DFT results

Within DFT-PBEsol, the (001) face of monoclinic PdNiSi2 (#11) (5.8-Å-thick slab) is found to have a mean distance to the nearest neighbour of 2.303 Å, a distance between the film's outermost nuclei of 4.660 Å and a shortest distance between two atoms of 2.262 Å.
The (010) surface of WIrO4 (Cmmm) (6.6 Å film) was studied in DFT (LDA), where its mean distance to the nearest neighbour equals 1.956 Å, its distance between the film's outermost nuclei equals 5.958 Å and its shortest distance between two atoms equals 1.934 Å.
The (10-10) surface of NiAs-type SnCu (P63/mmc) (3.5 Å film) was studied in DFT (LDA), where its mean distance to the nearest neighbour equals 2.507 Å, its distance between the film's outermost nuclei equals 1.800 Å and its shortest distance between two atoms equals 2.468 Å.
Within DFT-PBE, the (100) face of double perovskite Sr2CoReO6 (11.2-Å-thick slab) (remark: not the ground state) is found to have a mean distance to the nearest neighbour of 2.001 Å, a distance between the film's outermost nuclei of 11.21 Å and a shortest distance between two atoms of 1.763 Å.
Within PBE+D3(BJ), an atomically thin sheet of monoclinic InAsS4 (#10) (thickness 1 layer) is found to have a mean distance to the nearest neighbour of 2.448 Å, a height between the outermost atoms of 2.918 Å, a lattice constant a of 3.491 Å and a lattice constant b of 6.261 Å.
Within DFT-PBE, the (010) surface of La4S5O (Cm) (8.6 Å film) is found to have a mean distance to the nearest neighbour of 2.601 Å, a distance between the film's outermost nuclei of 7.899 Å and a shortest distance between two atoms of 2.010 Å.
The (110) surface of B2 CoFe (Pm-3m) (4.0 Å film) was studied in DFT-PBEsol, where its mean distance to the nearest neighbour equals 2.334 Å, its distance between the film's outermost nuclei equals 1.979 Å and its shortest distance between two atoms equals 2.334 Å.
Within DFT-PBE, the (110) surface of BaFe2S3 (Cmcm) (13.5 Å film) (remark: doubtful) is found to have a mean distance to the nearest neighbour of 2.327 Å, a distance between the film's outermost nuclei of 12.25 Å and a shortest distance between two atoms of 2.143 Å.
Within DFT-PBE, the (110) face of B2 TiCo (#221) (6.3-Å-thick slab) is found to have a mean distance to the nearest neighbour of 2.497 Å, a distance between the film's outermost nuclei of 4.292 Å and a shortest distance between two atoms of 2.404 Å.
A film with its surfaces parallel to the (110) planes of YAuPb (t ≈ 10 Å, outermost Au atoms replaced with Hg) was studied in DFT-PBEsol, where its mean distance to the nearest neighbour equals 2.929 Å, its height between the outermost atoms equals 8.032 Å and its distance from a replaced site to the nearest atom of the rest of the film equals 2.986 Å.
The (11-20) face of rhombohedral RuNi (#166) (7.9-Å-thick slab) was studied in DFT-PBE, where its mean distance to the nearest neighbour equals 2.492 Å, its distance between the film's outermost nuclei equals 6.252 Å and its shortest distance between two atoms equals 2.473 Å.
Within DFT-PBE, the (100) surface of MnSnGe (P4/nmm) (4.3 Å film) (remark: not the ground state) is found to have a mean distance to the nearest neighbour of 2.653 Å, a distance between the film's outermost nuclei of 2.403 Å and a shortest distance between two atoms of 2.573 Å.